formula, symmetry, method, K_0 [GPa]
AgCo3Ni2, P-3m1, SevenNet-l3i5 (machine-learned potential), 181